[vdW-DF3-opt2] IrSb (P63/mmc): lowest q = 0 optical phonon frequency ν_opt (minus sign if imaginary) = 51.22 cm⁻¹
[PET-OMAD-S (machine-learned potential)] hexagonal CoCN2 (P63/mmc, no. 194), (0001) plane strained biaxially by -2%: lowest q = 0 optical phonon frequency ν_opt (minus sign if imaginary) = 97.61 cm⁻¹
[PET-MAD-S 1.6 (machine-learned potential)] Sc2Se3 (R-3c): lowest q = 0 optical phonon frequency ν_opt (minus sign if imaginary) = 85.00 cm⁻¹, Tr(κ_L)/3 at room temperature = 5.286 W/m·K, phonon thermal conductivity κ_ph in the plane normal to c at room temperature = 4.640 W/m·K, lattice thermal conductivity parallel to c (300 K) = 6.580 W/m·K, mean phonon thermal conductivity κ_ph at room temperature, excluding phonon-isotope scattering = 5.386 W/m·K
[MACE-MPA-0 (machine-learned potential)] cubic ZrRhNiGa (F-43m, no. 216): lowest q = 0 optical phonon frequency ν_opt (minus sign if imaginary) = 106.9 cm⁻¹
[DFT-PBEsol] NiPdAg4 (Pmmm): lowest q = 0 optical phonon frequency ν_opt (minus sign if imaginary) = 57.93 cm⁻¹
[DFT-PBEsol] orthorhombic InGa3As4 (Pmm2, no. 25), +1% biaxial (010) strain at constant perpendicular cell length: lowest q = 0 optical phonon frequency ν_opt (minus sign if imaginary) = 54.88 cm⁻¹
[DFT-PBEsol] hexagonal BaMgAs2 (P-6m2, no. 187): lowest q = 0 optical phonon frequency ν_opt (minus sign if imaginary) = -36.81 cm⁻¹
[DFT-r2SCAN] AuAsO2 (P21/m), +1.6% biaxial strain in the (001) plane (remark: doubtful: this method may have relaxed the cell to another structure than the given one): lowest q = 0 optical phonon frequency ν_opt (minus sign if imaginary) = 65.58 cm⁻¹, mean electronic dielectric constant ε_∞ = 6.199
[DFT-HSE06] 2H-Ag, +6.75% shear, axes [0001] and [11-20]: lowest q = 0 optical phonon frequency ν_opt (minus sign if imaginary) = 62.65 cm⁻¹
[DFT-PBEsol] tetragonal MgAg2Sn (P4/mmm, no. 123): lowest q = 0 optical phonon frequency ν_opt (minus sign if imaginary) = 76.19 cm⁻¹, basal-plane ρ_e-ph at room temperature = 7.291 μΩ cm, c-axis electron-phonon resistivity at room temperature = 6.302 μΩ cm, e-ph coupling constant = 0.360, electron mean free path at room temperature = 15.31 nm
[DFT-r2SCAN] B19 MoRh (Pmma, no. 51): lowest q = 0 optical phonon frequency ν_opt (minus sign if imaginary) = 42.08 cm⁻¹
[MACE-MPA-0 (machine-learned potential)] Pt8Pd2ZnHg (I4/mmm), on the lattice of Pt8Ni2ZnHg: lowest q = 0 optical phonon frequency ν_opt (minus sign if imaginary) = 55.19 cm⁻¹
[DFT (LDA)] CrF6 (R-3), at 2 GPa: lowest q = 0 optical phonon frequency ν_opt (minus sign if imaginary) = 123.8 cm⁻¹
[SevenNet-l3i5 (machine-learned potential)] orthorhombic PtSi, (100) plane strained biaxially by +3%: lowest q = 0 optical phonon frequency ν_opt (minus sign if imaginary) = -48.38 cm⁻¹
[DFT (LDA)] rhombohedral AlSiSe (R-3m, no. 166): lowest q = 0 optical phonon frequency ν_opt (minus sign if imaginary) = 53.90 cm⁻¹
[SevenNet-l3i5 (machine-learned potential)] Cd8Al (I4/mmm): lowest q = 0 optical phonon frequency ν_opt (minus sign if imaginary) = 31.43 cm⁻¹
[DFT-r2SCAN] SrCoO6Br (P312): lowest q = 0 optical phonon frequency ν_opt (minus sign if imaginary) = 126.5 cm⁻¹, mean electronic dielectric constant ε_∞ = 5.104, static refractive index n(0) averaged over directions = 2.259
[DFT-r2SCAN] triclinic Ca2Bi2O7 (P-1, no. 2): lowest q = 0 optical phonon frequency ν_opt (minus sign if imaginary) = 40.87 cm⁻¹, mean electronic dielectric constant ε_∞ = 4.242, static refractive index n(0) averaged over directions = 2.060
[DFT-PBEsol] MgGeO3 ilmenite, (10-10) plane strained biaxially by +1.5%: lowest q = 0 optical phonon frequency ν_opt (minus sign if imaginary) = 190.5 cm⁻¹
[SevenNet-l3i5 (machine-learned potential)] Cs3Ag2I (P4/mmm): lowest q = 0 optical phonon frequency ν_opt (minus sign if imaginary) = 14.27 cm⁻¹
[MEAM (force field)] L10 CoPt (P4/mmm, no. 123), under uniaxial strain of +2.4% in the [110] direction: lowest q = 0 optical phonon frequency ν_opt (minus sign if imaginary) = 167.6 cm⁻¹
[DFT-PBEsol] InGa2AlO6 (R-3), at 5 GPa: lowest q = 0 optical phonon frequency ν_opt (minus sign if imaginary) = 115.4 cm⁻¹, Tr(κ_L)/3 at room temperature = 8.358 W/m·K, phonon thermal conductivity κ_ph in the plane normal to c at room temperature = 8.849 W/m·K, mean phonon thermal conductivity κ_ph at room temperature, excluding phonon-isotope scattering = 8.376 W/m·K
[DFT-PBEsol] K4SeSO6 (P3m1), -3% biaxial strain in the (0001) plane: lowest q = 0 optical phonon frequency ν_opt (minus sign if imaginary) = -70.32 cm⁻¹, mean electronic dielectric constant ε_∞ = 2.632, static refractive index n(0) averaged over directions = 1.622, double refraction (n_e − n_o) = -0.042
[PET-OMat-S (machine-learned potential)] ScY2N3 (Immm): lowest q = 0 optical phonon frequency ν_opt (minus sign if imaginary) = -66.78 cm⁻¹